DFT results

Formula  Symmetry  System  Theory  Remark  Result
Ru4SnN2O  P-6m2  -  OFR2  -  density of states within about 0.2 eV of the Fermi level 0.950 states/eV per atom
Hf3TaN4  Pmm2  +1.5% uniaxial strain along [100]  r²SCAN+D3(BJ)-ATM  -  density of states within about 0.2 eV of the Fermi level 0.303 states/eV per atom; energy relative to the unstrained cell 4.050 meV/atom; uniaxial stress, positive in tension 7.541 GPa
W₃N₂  #166  -  MS-PBEl  -  density of states within about 0.2 eV of the Fermi level 0.477 states/eV per atom
Hf₂Ge  #140  [100] axis strained uniaxially by +1.5%  optB88-vdW  doubtful  density of states within about 0.2 eV of the Fermi level 0.378 states/eV per atom
Hf₅Hg  #123  -  HISS  -  density of states within about 0.2 eV of the Fermi level 0.859 states/eV per atom
Mg₂Y₂Au₂AgZn  #115  lattice parameters set to Mg₂Sc₂Au₂AgZn values  DFT-HSE06  -  density of states within about 0.2 eV of the Fermi level 0.457 states/eV per atom
CoPt₃Al₄  #146  at 6 GPa  r²SCAN-L  -  density of states within about 0.2 eV of the Fermi level 0.592 states/eV per atom
Sc₂SnAs  #166  -  DFT (LDA)  -  density of states within about 0.2 eV of the Fermi level 0.368 states/eV per atom; mean Fermi velocity 4.947 10⁵ m/s
La₂Au₃Ag  #25  -  DFT-PBEsol  -  density of states within about 0.2 eV of the Fermi level 0.826 states/eV per atom; shear modulus (Hill average) 17.88 GPa; Young's modulus (Hill average) 49.87 GPa; Drude plasma energy (mean over directions) 4.515 eV; resistivity times mean free path, ρλ (mean over directions) 12.84 10⁻¹⁶ Ω m²; Poisson's ratio (Hill average) 0.395
CaYAu₂Ga₄  #38  -  r²SCAN+SOC  -  density of states within about 0.2 eV of the Fermi level 0.216 states/eV per atom
CaAu₂Si₂  #139  -  HISS  -  density of states within about 0.2 eV of the Fermi level 0.232 states/eV per atom
BaSrAg2As2  P-3m1  on the lattice of BaSrAg2P2  DFT (LDA)  -  density of states within about 0.2 eV of the Fermi level 0.102 states/eV per atom
AgCu₂Sn₂  #187  lattice parameters set to PdCu₂Sn₂ values  MS0  -  density of states within about 0.2 eV of the Fermi level 0.357 states/eV per atom
Cu2Te2S  C2/m  +3% biaxial strain in the (001) plane  DFT-r2SCAN  -  density of states within about 0.2 eV of the Fermi level 0.445 states/eV per atom; energy relative to the unstrained cell 6.301 meV/atom; mean in-plane stress, positive in tension 1.364 GPa
IrGe  P4/nmm  -  BLYP  -  density of states within about 0.2 eV of the Fermi level 0.801 states/eV per atom; mean Fermi velocity 4.214 10⁵ m/s
Ta₂NbC₂Si  #107  -  HISS  -  density of states within about 0.2 eV of the Fermi level 0.135 states/eV per atom
WPt₃In₂  #123  lattice parameters set to WNi₃In₂ values  DFT-HSE06  -  density of states within about 0.2 eV of the Fermi level 0.349 states/eV per atom
TiRuRhMg  #216  lattice parameters set to TiRuRhIn values  DFT-HSE06  -  density of states within about 0.2 eV of the Fermi level 0.472 states/eV per atom; mean Fermi velocity 6.494 10⁵ m/s
Sn₃GeSi₂  #44  -  DFT (LDA)  -  density of states within about 0.2 eV of the Fermi level 0.028 states/eV per atom; shear modulus (Hill average) 40.47 GPa; Young's modulus (Hill average) 99.74 GPa; Poisson's ratio (Hill average) 0.232; Vickers hardness (empirical estimate) 6.112 GPa; longitudinal speed of sound in a polycrystal 4.763 km/s
TiRh₂Zn  #225  -  DFT-PBEsol  -  density of states within about 0.2 eV of the Fermi level 0.155 states/eV per atom; mean Fermi velocity 4.530 10⁵ m/s; Drude plasma energy (mean over directions) 2.444 eV; resistivity times mean free path, ρλ (mean over directions) 43.52 10⁻¹⁶ Ω m²
MgCdPt₂In₂  #115  -2% biaxial strain parallel to (001)  HSEsol  -  density of states within about 0.2 eV of the Fermi level 0.414 states/eV per atom; mean in-plane stress, positive in tension -0.714 GPa
MoAl₂  #63  -  DFT-HSE06  -  density of states within about 0.2 eV of the Fermi level 0.179 states/eV per atom
Nb₂GaC MAX phase  #194  +1.5% biaxial strain parallel to (0001)  HISS  -  density of states within about 0.2 eV of the Fermi level 0.335 states/eV per atom; energy relative to the unstrained cell 5.501 meV/atom; mean in-plane stress, positive in tension 3.753 GPa
CaPdAu₄  #216  -  DFT-HSE06  -  density of states within about 0.2 eV of the Fermi level 0.182 states/eV per atom